DFT results

Calculations on the (1 0 0) surface plane of Sr2ZnSb2 (strontium zinc antimonide) (Cmc2_1) (9.2 Å thin film) with DFT-PBEsol yield an ionization energy of 3.75 eV.

Calculations on the (1 0 0) surface plane of ordered Sn0.25Ge0.75 (C2) (10.4 Å thick hydrogen-passivated film) with BEEF-vdW yield an ionization energy of 4.70 eV.

With DFT-r2SCAN, we obtain for a free-standing 2D crystal of MnS2 (manganese disulfide) an ionization energy of 6.02 eV.

With DFT-r2SCAN, we obtain for the (0 1 0) surface plane of BaO3 (barium oxide) (Aea2) (3.6 Å thin film) an ionization energy of 4.62 eV.

With N12-SX, we obtain for the (11-20) surface of Ca2Cu2PAs (P-6m2) (8.1 Å film) an ionization energy of 3.86 eV.

With r2SCAN+D3(BJ), we obtain for a free-standing 2D crystal of ZrSn3Se8 (zirconium tin selenide) (P2/m) (2 monolayers) (remark: doubtful: the cell may not be fully relaxed) an ionization energy of 6.36 eV.

With DFT-r2SCAN, we obtain for the (11-20) surface plane of ordered In0.6Al0.4Sb (R3m) (9.0 Å thin film) an ionization energy of 4.94 eV.

With DFT-HSE06, we obtain for the (0 0 1) surface plane of TiSiO4 (titanium orthosilicate) (P-42_1m) (11.4 Å thin film) an ionization energy of 6.06 eV.

With SCAN, we obtain for the (11-20) surface of RbBrF6 (R-3m) (11.7 Å film) an ionization energy of 8.41 eV.

Calculations on a free-standing 2D crystal of HfS2 (hafnium disulfide) (R-3m) (1L) with rVV10 yield an ionization energy of 6.53 eV.

With DFT-r2SCAN, we obtain for the (0 0 1) surface plane of Cu2ZrTe3 (copper zirconium telluride) (C2/m) (21.4 Å thin film) an ionization energy of 4.26 eV.

With DFT-r2SCAN, we obtain for the (1 0 0) surface plane of Ga2BN3 (Imm2) (5.9 Å thin film) an ionization energy of 5.62 eV.